{"compound": "gas-phase dissociative electron attachment e⁻ + 4-CF3C6H4NH2 → C7H5F3N (SMILES [NH]c1ccc(C(F)(F)F)cc1) + H⁻", "system": "parent molecule: 4-(trifluoromethyl)aniline", "method": "PBE0-D3(BJ)//ωB97X-D3(BJ)", "remark": "not checked against measurements", "thermodynamic energy threshold E_thr at 0 K [eV]": 3.30}
{"compound": "anatase polymorph of TiO2", "system": "(100) film at +2% biaxial strain, space group Imma", "method": "PBEsol", "remark": "not checked against measurements", "calculated band gap [eV]": 2.19}
{"compound": "gas-phase reaction TeCl(hmds) → TeCl + hmds", "system": "hmds: bis(trimethylsilyl)amido", "method": "a collision-limit estimate on CCSD(T)//PBE0-D3(BJ)", "remark": "not checked against measurements; spin-orbit coupling is treated only roughly", "upper limit of log10 k∞ (k∞ in s⁻¹) at 200 °C": -9.5, "upper limit of log10 k∞ (k∞ in s⁻¹) at 300 °C": -4.4, "upper limit of log10 k∞ (k∞ in s⁻¹) at 400 °C": -0.9}
{"compound": "low quartz (SiO2)", "system": "H_i-O_i associate, charge -1, C1 symmetry, atom: the defect's H, with 1 O as neighbours", "method": "r2SCAN", "on-site force constant along the stiffest axis (all other atoms fixed) [eV/Å²]": 51.8, "second-largest eigenvalue of the single-atom Hessian (all other atoms frozen) [eV/Å²]": 3.79, "smallest eigenvalue of the on-site force-constant matrix with all other atoms held fixed [eV/Å²]": 1.13, "E_ZP(H) − E_ZP(D) in the harmonic approximation [meV]": 93}
{"compound": "Si2N2O", "space_group": "Cmc21", "system": "O on N's site, charge -1", "method": "r2SCAN", "remark": "such values missed their lab check; the frozen core may make Si's shifts 10 to 20% too large", "Si 2p E_B(defective) − E_B(pristine) in the initial-state picture for an atom 1.4 Å from the defect centre [eV]": -0.76, "Si 2p E_B(defective) − E_B(pristine) in the initial-state picture for an atom 1.8 Å from the defect centre [eV]": -0.93, "Si 2p E_B(defective) − E_B(pristine) in the initial-state picture for an atom 2.2 Å from the defect centre [eV]": -1.32, "Si 2p E_B(defective) − E_B(pristine) in the initial-state picture for an atom 3.3 Å from the defect centre [eV]": -0.60, "Si 2p E_B(defective) − E_B(pristine) in the initial-state picture for an atom 3.4 Å from the defect centre [eV]": -0.46, "Si 2p E_B(defective) − E_B(pristine) in the initial-state picture for an atom 4.0 Å from the defect centre [eV]": -0.92}
{"compound": "interstitial H in amorphous In-Ga-Zn oxide (In:Ga:Zn = 3:2:1)", "method": "HSE06", "remark": "a learned potential made the glass; not checked against measurements; the RPA puts such levels lower in energy; some of its traps are shallow in r2SCAN, and may ionise in a larger cell", "standard deviation of the ε(+1/-1) transition level across defect sites [eV]": 0.22, "site-to-site standard deviation of the +1/-1 thermodynamic transition level, allowing any energy-lowering hop in each charge state [eV]": 0.20}
{"compound": "amorphous InGaZnO4 generated with a cooling rate of 270 K/ps", "system": "Ga atom (bonded to 5 O at 1.90 to 2.02 Å), defect-free, quenched sample 6", "method": "r2SCAN", "remark": "such values missed their lab check; a learned potential made the glass", "C_Q (e²qQ/h) of ⁷¹Ga [MHz]": 18.3, "electric-field-gradient (EFG) asymmetry η": 0.65}
{"compound": "gaseous Cr(PF3)4", "method": "PBE0-D3(BJ)", "minimum Cr-P distance from the central atom to a ligand [Å]": 2.123, "upper end of the range of central Cr to ligand P distances [Å]": 2.206, "intrinsic atomic orbital partial charge on the central chromium [e]": -0.11, "atoms-in-molecules (AIM) charge of the central Cr atom [e]": 0.66}